First-principles data

crystal	symmetry	system	theory	remark	result
tetragonal Sb2AlP2As	I-4m2, no. 119	-	MACE-MPA-0 (machine-learned potential)	without LO-TO splitting	highest phonon wavenumber at q = 0 (without LO–TO splitting) 355 1/cm
Al5As2Sb3	R3m	on the lattice of Ga5As2Sb3	TPSS	-	effective mass of electrons 0.12 m_e
zincblende SiGe	-	-	LDA	-	compression modulus 86 GPa
trigonal BeCdHgSe3	P3m1, no. 156	-	LDA	doubtful: the gap is so narrow that the bands may be inverted	effective mass of electrons 0.04 m_e
orthorhombic W3MoS8	Imm2, no. 44	-	PBE+D3(BJ)	-	lattice parameter a 3.153 angstrom; unit cell dimension b 24.23 angstrom; length of lattice vector c 5.461 angstrom; density 7.198 g/cm3; average nearest-neighbor distance 2.404 angstrom; minimum first-shell coordination distance d_min of W 2.399 angstrom
tetragonal PbCaZr2O6	P4/mmm, no. 123	-	PBE	doubtful: it includes the strain energy of another functional's geometry	formation energy from the elements -2.8 eV per atom
rhombohedral LuAl2GaO6	R3, no. 146	-	PBEsol	-	compression modulus 198 GPa
cubic GaAl3N4	P-43m, no. 215	+2% biaxial strain in the (001) plane, other dimensions held	PBE	without LO-TO splitting	highest phonon wavenumber at q = 0 (without LO–TO splitting) 663 1/cm